Calculated properties

crystal  symmetry  case  experiment  theory  remark  result
ordered SnZr0.5Ti0.5O3  Pmm2  -  -  DFT-HSE06  -  calculated lowest direct band-gap energy E_dir 2.660 eV
Ce2RuAlO6  P4/mmm  -  -  DFT-PBEsol  -  magnetic moment per atom 0.11 μB/atom
Hf7V  P-6m2  -2% biaxial strain in the (0001) plane  -  DFT-PBEsol  doubtful: the average over energy may be far from the value at the Fermi level itself, and can even change the other way  electronic density of states near the Fermi level (within about 0.2 eV) 1.213 states/eV per atom
FeIrPtNi  P2/m  -  -  DFT-PBEsol  not the ground state  mean Ir-site bond distance (CN = 12) 2.641 angstrom
Nb2Mo  P-3m1  -  -  PET-OMAD-S (machine-learned potential)  -  elastic constant C44 62.27 GPa; Voigt-Reuss-Hill Poisson ratio ν_VRH 0.377; polycrystalline longitudinal sound velocity 5.102 km s⁻¹; shear sound speed (polycrystalline) 2.264 km s⁻¹; θD from the mean sound velocity 297.6 K
TaNb2VO10  Pm  -  -  DFT-r2SCAN  -  formation energy per atom -2.77 eV atom⁻¹
mercury(I) oxide  Pn-3m  at 2 GPa  -  DFT-r2SCAN  doubtful  electronic density of states near the Fermi level (within about 0.2 eV) 0.224 states/eV per atom
VCrBr6  -  sheet, on the lattice of VCrCl6  -  DFT-PBEsol  -  E_vac − EF 5.28 eV
Sn2S3Se  P3m1  -3.6% biaxial strain in the (0001) plane, other dimensions held  -  PBE+D3(BJ)  doubtful: the gap is so narrow that the bands may be inverted  me* 0.29 mₑ
Ir2Pd  I4/mmm  -1.6% biaxial strain in the (001) plane  -  DFT-PBEsol  -  calculated bandgap 0.00 eV
ordered GaP0.125As0.875  Cm  +3.6% shear strain between [001] and [010]  -  MACE-MPA-0 (machine-learned potential)  -  ΔE vs. the undeformed cell 3.698 meV per atom; tangential stress 1.409 GPa
Sn3C2Ge  P63mc  -1.5% biaxial strain in the (11-20) plane  -  DFT-PBEsol  doubtful  ΔE vs. the undeformed cell 5.293 meV per atom
ordered Ge0.5Sn2.5N4  I-4  -  -  DFT-PBE  -  elastic constant C33 132.0 GPa; elastic constant C44 76.09 GPa; Voigt-Reuss-Hill Poisson ratio ν_VRH 0.279; empirical-model Hv 7.013 GPa
6H-SiC  P63mc  started as P63mc  formation enthalpy -65.2 kJ/mol (6H, 298 K)  PET-OMAD-S (machine-learned potential)  -  formation energy per atom -0.27 eV atom⁻¹
Mg3O2Se  P-3m1  -  -  revTPSS  -  formation energy per atom -2.00 eV atom⁻¹
Ni3Al4  C2/m  -  -  PBE+rVV10L  doubtful: it includes the strain energy of another functional's geometry  formation energy per atom -0.39 eV atom⁻¹
GeBi2Te4  -  nanosheet, +1.6% uniaxial strain in its plane, at right angles to a shortest lattice vector  -  DFT-PBE  -  average nearest-neighbor distance ⟨dNN⟩ 3.050 angstrom; vertical height h between the lowest and highest atoms 10.99 angstrom; minimum first-shell distance around Ge 3.026 angstrom; first-shell Ge bond distance (max.) 3.042 angstrom; in-plane transverse strain -0.338 %
VSnTiSe6  P3m1  -  -  rev-vdW-DF2  -  formation energy per atom -0.67 eV atom⁻¹
Ba2SnTiO6  Amm2  -  -  DFT-HSE06  -  calculated lowest direct band-gap energy E_dir 4.094 eV
Ba2ZrSnO6  P4/mmm  -  -  DFT (LDA)  -  average volume per atom 13.9 Å3/atom
rock-salt aluminum nitride  -  -  AlN (hexagonal, P63mc): static permittivity 8.5  DFT-PBEsol  -  εs 18.1
rhombohedral KO3I  -  -  KO3I (P1): formation enthalpy -508.4 kJ/mol (298 K)  DFT-PBEsol  -  formation energy per atom -1.10 eV atom⁻¹
GeSi5  I-4m2  -  -  DFT-PBE  -  formation energy per atom 0.01 eV atom⁻¹
TaWC  P3m1  on the lattice of TaNbC  -  DFT-PBEsol  doubtful  Drude ħω_p (c-axis component) 5.944 eV
HNiS2  Cmcm  -  -  DFT-PBEsol  -  D_calc 3.716 g/cc; average nearest-neighbor distance ⟨dNN⟩ 1.924 angstrom; lattice constant a 3.325 angstrom; unit-cell parameter b 13.97 angstrom; lattice constant c 4.764 angstrom; mean Ni-site bond distance (CN = 6) 2.282 angstrom
β-tin nitride  P63/m  -  Sn3N4 (γ, spinel, Fd-3m): shear modulus 64 GPa (nanoindentation)  PET-OMat-S (machine-learned potential)  -  Voigt–Reuss–Hill shear modulus 27.80 GPa; Hill Young's modulus EH 76.88 GPa; elastic constant C11 147.5 GPa; elastic constant C12 100.4 GPa; elastic constant C13 64.20 GPa; elastic constant C33 240.4 GPa
Nb8C5N  Cmmm  -0.5% biaxial strain in the (010) plane  -  DFT (LDA)  -  lattice constant a 6.171 angstrom; unit-cell parameter b 8.802 angstrom; lattice constant c 6.176 angstrom; D_calc 8.092 g/cc; average nearest-neighbor distance ⟨dNN⟩ 2.137 angstrom; minimum first-shell distance around N 2.098 angstrom
Hg4SSeTe2  Cm  -  -  DFT-PBEsol  -  average volume per atom 30.8 Å3/atom
FeCo4  C2/m  +3% uniaxial strain along [100], other dimensions held  unstrained Fe0.2Co0.8 (alloy): saturation moment per atom 1.95 μB  optB88-vdW  -  magnetic moment per atom 1.79 μB/atom
cubic Laves phase LaAl2  Fd-3m  -  -  vdW-DF-cx  -  average volume per atom 22.1 Å3/atom
ordered Mg0.5Hg0.5Te  R3m  -  -  SevenNet-l3i5 (machine-learned potential)  -  average volume per atom 36.0 Å3/atom
Sb4GaVO10  Cm  -2.4% biaxial strain in the (001) plane  -  PET-OMat-S (machine-learned potential)  -  ΔE vs. the undeformed cell 6.104 meV per atom; ⟨σ∥⟩ (tension positive) -2.802 GPa